B2GP-PLYP-D3(BJ)//ωB97X-D3(BJ) gives the gas-phase ion-pair formation e⁻ + Co(CO)2(NO)(PMe3) → Co(CO)2(PMe3)⁺ + NO⁻ + e⁻ (remark: not checked against measurements) a thermochemical threshold energy at 0 K of 7.81 eV.
ωB97M-V//ωB97X-D3(BJ) predicts that the gas-phase ion-pair formation e⁻ + W(CO)5(NMe3) → W(CO)5⁻ + NMe3⁺ + e⁻ (remark: not checked against measurements) has a thermochemical threshold energy at 0 K of 7.20 eV.
r2SCAN-D4//ωB97X-D3(BJ) predicts that the gas-phase dissociative ionization e⁻ + Si(OMe)3(dmp) → Si(OMe)2(dmp) + OCH3⁺ (rearranged) + 2 e⁻ (dmp: 3-dimethylaminopropyl) (remark: not checked against measurements) has a thermochemical threshold energy at 0 K of 12.16 eV.
r2SCAN-D4//ωB97X-D3(BJ) gives the gas-phase dissociative electron attachment e⁻ + GaCp3 → GaCp2⁻ (rearranged) + Cp (remark: not checked against measurements) a thermochemical threshold energy at 0 K of -0.10 eV.